Compound	Space group	Theory	Shear modulus G [GPa]	Young's modulus E [GPa]
MgPdF6	P21/c, no. 14	r2SCAN+rVV10	22	53
CrCoB	Pnma, no. 62	DFT (r2SCAN)	155	377
NiPd2Te2	Ibam, no. 72	DFT (r2SCAN)	28	76
TiTaNi	Fddd, no. 70	DFT-PBE	51.1	140
Cs2InIO6	R-3m	r2SCAN+rVV10	46.3	119
LaCoIn5	P4/mmm, no. 123	DFT (r2SCAN)	40.3	101
Rb4Cu4Br8Cl3	Cmmm, no. 65	r2SCAN+rVV10	15	40
Pt6TlGe	I-42m, no. 121	DFT (r2SCAN)	28	82
Li2(N3)Cl	P-4m2, no. 115	DFT-PBE	6	17
Fe2Sc3Al3O12	Ia-3d, no. 230	r2SCAN+U	89	230
Li5Fe2Al3O10	C2/m, no. 12	r2SCAN+U	96.9	238
ReCoB	Pnma, no. 62	DFT-PBE	128.9	344
TaVOs4Ga2	P4/mmm	DFT-PBE	124	323
RbAl2PS6	I4cm, no. 108	DFT (r2SCAN)	8	19
Ni6Ge2Si	P-62m	DFT-PBE	38.1	106
ScNiGa2	Cmcm, no. 63	DFT (r2SCAN)	69	174